Calculated properties

an adlayer of CH3CH(CH2)CH3 on the Al-terminated (110) facet of ZrAl3 in the D0₂₃ structure (1.47 nm² surface supercell) was studied in rev-vdW-DF2, where its work function (2.7 per nm²) equals 4.15 eV, its mean Bader charge per adsorbate (2.7 per nm²) equals -0.75 e, its work function (3.4 per nm²) equals 4.36 eV, its mean Bader charge per adsorbate (3.4 per nm²) equals -0.71 e, its work function (4.1 per nm²) equals 4.39 eV and its mean Bader charge per adsorbate (4.1 per nm²) equals -0.70 e.

Within rev-vdW-DF2, the band of the antisymmetric N-C stretch of CH3 bonded to N (3 modes per cell) at the reacting site after the step Si-H* + Hf(NMe2)4 → Si-Hf(NMe2)3* + HNMe2 on Si0.5Ge0.5(100)-(2×1) with the single dangling bond of every dimer atom passivated by H (1.2 nm² supercell) (remark: one random arrangement of the alloy; the product may have lower forms) is found to have a harmonic wavenumber (intensity-weighted mean) of 1155 cm-1.

Within HSE06 ΔSCF on r2SCAN geometries, a Ga atom (neighbours O at 1.84, 1.88 and 1.88 Å; H at 1.54 Å; nearest metal Ga at 2.96 Å; 1.54 Å from the defect) at an O vacancy holding one H (charge -1; as H on metal; the missing O was bonded to 1 In and 2 Ga; nearest metals Ga at 1.7 Å, In at 1.8 Å, Ga at 2.1 Å, Ga at 3.0 Å and Ga at 3.5 Å) in amorphous In-Ga-Zn oxide (In:Ga:Zn = 2:3:1) (remark: not checked against measurements; a learned potential made the glass; the structure isn't a minimum in HSE06; metals trap two of the electrons, and in HSE06 such forms are almost never as stable as charge +1; includes a lasting rearrangement of the glass; without the cell's charged background, about 0.2 eV higher per unit of positive charge) is found to have a core-level Ga 2p binding-energy shift (relative to its element's mean in the defect-free film) of 0.18 eV.

The band of the skeletal bend at CH bonded to two C and Ru (mixed with the bend of CH bonded to two C and Ru; the highest in wavenumber of 4 such; 2 modes per cell) at the reacting site after the step RuCp2 → C10H9Ru* + H* (RuCp2 dissociates at a C-H bond of a ring) on bare Ru(0001) surface (1.0 nm² supercell) was studied in PBEsol (remark: such values missed their lab check in r2SCAN+rVV10; the product may have lower forms), where its harmonic wavenumber (intensity-weighted mean) equals 812 cm-1.

Within LDA, ZrO2 in the monoclinic P21/c phase with cation-site fractions of 3.12% Y and 3.12% Gd and a compensating O-site vacancy fraction of 1.56% (fully relaxed, single Zr30YGdO63 SQS) is found to have a mean static permittivity (at fixed strain) of 19.1, a lowest principal static permittivity (at fixed strain) of 16.1, a middle principal static permittivity (at fixed strain) of 19.7 and a highest principal static permittivity (at fixed strain) of 21.5.

A surface Hf atom (bonded to 4 O and 2 F, and to F of the adsorbate; 1.1 Å below the adsorbate-free surface's top heavy atom) beside intact adsorbed CF4 on fluorinated monoclinic HfO2(001) surface with 7.6 bridging F atoms per nm² (adsorbed at an areal density of 0.95/nm²) was studied in PBEsol ΔSCF on r2SCAN+rVV10 geometries (remark: its lab check passed, but had no case like this; one of several forms of this termination; the surface is metastable, as it has a lower form; its calibration, in a metal, may not carry over; less sure for a transition metal in a compound), where its core-level Hf 4f7/2 binding energy (from the vacuum level of the adsorbate-free surface, calibrated to one measured line) equals 22.38 eV.

The reaction Si-O + H2S → Si-SH + H-O of one molecule with one Si-O bond in amorphous silicon oxycarbide with 9% C and no H (modelled as Si42C10O64) (at one 1.63 Å bond picked as typical, with the attacked Si bonded to 4 O, and the leaving O to 2 Si at an angle of 134° to the bond, in the product) was studied in r2SCAN+rVV10 (remark: the glass is a bond-switching model), where its distance from the attacked Si to the leaving O equals 2.23 Å, its distance from the attacked Si to the molecule's S equals 2.13 Å, its distance from the molecule's S to the transferred H equals 2.75 Å and its distance from the leaving O to the transferred H equals 0.98 Å.

An O atom (in C4H10GaO3; bonded to 2 O) of the adsorbed product of the step O-GaEt2* + O3 → O-GaEt(OOOEt)* (earlier: GaEt3 binds at O-H and loses Et as C2H6) on α-cristobalite SiO2(101) with 4.9 Q³ silanols/nm² (adsorbed at an areal density of 0.61/nm²) was studied in r2SCAN ΔSCF on r2SCAN+rVV10 geometries (remark: its lab check passed, but had no case like this; the product may have lower forms; less sure, as electrons probably drifted into a level that the hole pulls down), where its core-level O 1s binding energy (from the vacuum level of the adsorbate-free surface, calibrated to one measured line) equals 539.90 eV, its core-level O 1s binding-energy shift (relative to the substrate's own line) equals 1.93 eV and its final-state (screening) part of the O 1s shift (relative to the substrate's own line) equals -0.48 eV.

Within HSE06, F on O's site next to Y on Zr's site in HfZrO4 (space group Pc) (polar orthorhombic phase, Hf and Zr in alternate (001) planes, charge -1, spin 1/2, on the O site with 1 Hf and 2 Zr at a mean 2.11 Å, about C1 symmetry, nucleus: Zr with 6 O at 2.11 to 2.40 Å and 1 F at 2.19 Å, with the most spin) (remark: hardly checked against measurements for such a metal; this charge is never the stable one; much of the isotropic part may be the PAW potential's error; the isotropic part is numerically unsure by about 3 MHz; the orbital term is left out, and may be large; the isotropic part lacks core polarization) is found to have an isotropic ⁹¹Zr hyperfine coupling a of 90.0 MHz.

Within DD-PBE0 on HSE06 geometries, a nickel atom occupying a silicon lattice site in 3C-silicon carbide (3C polytype, charge -1, spin 3/2, about Td symmetry, nucleus: C with 4 Si at 1.88 to 1.90 Å, 4.76 Å from the atom with the most spin, mean of 12 alike) is found to have an isotropic ¹³C hyperfine coupling a of 3.74 MHz, an axial ¹³C hyperfine coupling b (A∥ = a + 2b) of 0.77 MHz and a net spin on the atom (in its Voronoi cell) of 0.018 electrons.

an additional gold atom in the amorphous Ru46W28N26 matrix (starting positions at the largest voids, after relaxation, mean over sites) was studied in r²SCAN (remark: a learned potential made the glass), where its Bader charge of Au (at rest) equals -0.45 e, its Bader volume of Au (at rest) equals 19.6 Å³, its magnetic moment of Au (at rest) equals 0 μB and its distance from Au to its nearest atom (at rest) equals 2.54 Å.

A fluorine interstitial defect complexed with a substitutional germanium impurity in silicon (total magnetization (μB): 1 for q = 0, 0 for q = -1, metastable minimum for q = -1) was studied in HSE06 (remark: one charge is never the lowest (negative U); it has rearranged away from the named sites; the pair isn't bound at some charges; one charge would lose its carrier to a band; such values missed their lab check), where its emission width at 0 K (hole capture at charge -1) equals 0.13 eV.

An O atom (neighbours In at 2.08 Å (which has 5 O), In at 2.08 Å (5 O), In at 2.18 Å (6 O)) in non-crystalline In-Zn oxide of metal composition In:Zn = 2:1 (non-defective cell, melt-quench realization 4, spectrum broadened by 1 eV, photon energies calibrated using the experimental ZnO peak) was studied in r2SCAN with half a core hole (remark: not checked against measurements; a learned potential made the glass), where its peak cross-section of the O K-edge absorption (1st of 2 peaks) equals 0.90 Mb and its peak cross-section of the O K-edge absorption (2nd of 2 peaks) equals 1.02 Mb.

Within RPBE on r2SCAN geometries, Ir dissolved in diniobium nitride (space group P-31m, trigonal) (chemical potentials bounded by the elemental phases or spontaneous vacancy formation, competing compounds not considered) (remark: not checked against measurements; a lower, disordered structure isn't counted; this route is in doubt) is found to have an equilibrium activation energy of diffusion as an interstitial, from its most stable site (Nb-rich) of 3.90 eV and an equilibrium activation energy of diffusion as an interstitial, from its most stable site (N-rich) of 5.12 eV.

Within DD-PBE0 on HSE06 geometries, a fluorine atom occupying an oxygen lattice site complexed with an aluminum atom occupying a titanium lattice site in rutile titanium dioxide (charge -1, spin 1/2, about C1 symmetry, nucleus: Ti with 6 O at 1.92 to 2.00 Å, 3.57 Å from the atom with the most spin, mean of 2 alike) (remark: hardly checked against measurements for such a metal; the orbital term is left out, and may be large) is found to have an axial ⁴⁷Ti hyperfine coupling b (A∥ = a + 2b) of -0.45 MHz.

Within LAK on r2SCAN geometries, a Ga atom (neighbours O at 1.78, 1.84, 1.88 and 2.09 Å; nearest metal Ga at 3.11 Å; 1.68 Å from the defect) at an O vacancy (charge +2; the missing O was bonded to 3 Ga; nearest metals Ga at 1.7 Å, Ga at 2.4 Å, Ga at 2.7 Å, Ga at 2.9 Å and Ga at 3.2 Å) in amorphous Ga-Zn oxide (Ga:Zn = 5:1) (remark: such values missed their lab check; a learned potential made the glass) is found to have a quadrupole coupling C_Q of ⁷¹Ga of 32.7 MHz and a field-gradient asymmetry η of 0.55.

Within r2SCAN with semicore states, an In atom (bonded to 6 O at 2.09 to 2.40 Å) in non-crystalline In–Ga–Zn oxide with [In]:[Ga]:[Zn] = 5:1:6 (quenched sample no. 6, free of defects) (remark: such values missed their lab check, which had only other elements; a learned potential made the glass) is found to have a quadrupole coupling C_Q of ¹¹⁵In of 166 MHz.

Si3H8(ads) → SiH3SiHSiH3(ads) + H(ads) on Si-terminated IrSi(011), axes b < a < c, at an F precoverage of 5.1 nm⁻² (1.57 nm² surface supercell) was studied in rev-vdW-DF2 (remark: this method missed its lab check on clean surfaces' barriers; a bond is so stretched that an adsorbate may be little more than its pieces; an adsorbed state may be short-lived; the saddle is mainly another motion than the bond's breaking), where its reverse activation barrier from the separately adsorbed products equals 1.96 eV.

Within r2SCAN+rVV10, a (001)-oriented ferroelectric PbZr0.5Ti0.5O3 film (P4mm) sandwiched between short-circuited cobalt-terminated CoAl(001) electrodes (17 cation planes thick, ending in (Zr,Ti)O2, ordered alloy, CsCl-type CoAl strained to fit the film, abrupt single-domain model, at the interface that the polarization points toward) (remark: not checked against measurements) is found to have an areal density of contacts from the film's Zr to the electrode's Co of 12.6 per nm², a shortest length of contacts from the film's Zr to the electrode's Co of 2.65 Å, a mean length of contacts from the film's Zr to the electrode's Co of 2.65 Å, an areal density of contacts from the film's Zr to the electrode's Al of 3.1 per nm², a shortest length of contacts from the film's Zr to the electrode's Al of 3.01 Å and a mean length of contacts from the film's Zr to the electrode's Al of 3.01 Å.

Within r²SCAN, an H atom (of a hydroxyl; nearest O at 0.976 and 1.96 Å; its O has In at 2.18 Å (which has 5 O), In at 2.18 Å (6 O), In at 2.39 Å (6 O)) at interstitial H (charge +1; as a hydroxyl; nearest metals In at 2.5 Å, In at 2.6 Å, In at 2.7 Å, Ga at 2.8 Å and Ga at 2.8 Å) in non-crystalline In-Ga oxide of metal composition In:Ga = 1:1 (remark: such values missed their lab check, which had only other elements; a learned potential made the glass; includes a lasting rearrangement of the glass) is found to have a quadrupole coupling C_Q of ²H of 0.261 MHz and a field-gradient asymmetry η of 0.06.

Within r2SCAN+rVV10 on rescaled rev-vdW-DF2 geometries, a substitutional niobium impurity on a host site 0.7 Å below the stepped (211) face of iridium (remark: the same calculation in rev-vdW-DF2 missed its lab check on pure metals) is found to have a substitution energy (Nb taken from solid Nb, Ir returned to solid Ir) of -2.23 eV and a segregation energy (from the like site 4.6 Å deep, negative if this site is favored) of -0.25 eV.

Within BEEF-vdW on rev-vdW-DF2 geometries, an ordered monolayer of the phosphonic acid C11H25O3P (R-PO(OH)2 → RPO3H* + ½ H2, R = undecyl) on pristine Ag(111) (coverage 3.97 molecules nm⁻², 2 per surface cell) (remark: not checked against measurements) is found to have a reaction energy per molecule (from the uncoated surface and the gas, negative if favourable) of -1.46 eV and a work function of the uncoated surface of 4.67 eV.

the bond scission of adsorbed CH3NH2 that gives CH3* and NH2* on the Al-terminated (100) surface of NiAl was studied in harmonic transition-state theory on optB88-vdW//rev-vdW-DF2 (remark: the same calculation in rev-vdW-DF2 missed its lab check on barriers), where its log10 of the forward rate constant in s⁻¹ (200 °C) equals -4.1, its log10 of the forward rate constant in s⁻¹ (300 °C) equals -1.0, its log10 of the forward rate constant in s⁻¹ (400 °C) equals 1.1, its log10 of the backward rate constant in s⁻¹ (300 °C, per site at unit coverages) equals -17.4 and its log10 of the reaction probability per collision from the gas (300 °C) equals -5.4.

The etch step *Zn + *OH + HF(g) + NH3(g) → *Zn-F + H2O(g) + NH3(g) (HF turning OH into H2O, with NH3 as the proton's relay, with its F going to Zn) on amorphous InGaZnO4 with 6.9 OH per nm² (1.16 nm² cell) was studied in r2SCAN+rVV10 (remark: not checked against measurements; one patch of a glass that a learned potential made; the surface is metastable, as it has a lower form), where its co-adsorption energy of both molecules before reaction (negative if bound) equals -1.61 eV, its reaction energy (from the separated reactants to the separated products) equals 0.23 eV and its reaction energy (from the separated reactants to the separated products, at the best site found) equals -0.33 eV.